formula  space group  case  functional  remark  formation energy [eV]
Al3N2P  Cm  neutral P monovacancy (VP) (site 2 of 2), supercell size: 36 atoms, reference: pure elements  r2SCAN+rVV10  doubtful: it includes the strain energy of another functional's geometry  1.97
double perovskite Ca2CoTeO6  -  neutral O monovacancy (VO) (site 1 of 3), supercell size: 40 atoms, reference: pure elements  r2SCAN+rVV10  -  3.58
GaAl6P4As3  Imm2  neutral Ga-on-P antisite (site 2 of 2), 28-atom cell, from the pure elements  PET-OMat-S (machine-learned potential)  -  3.29
MoVS2Se2  Pm  neutral S-on-Mo antisite defect (S_Mo) (next to 4 S and 2 Se), supercell size: 24 atoms, reference: pure elements  rVV10  -  5.06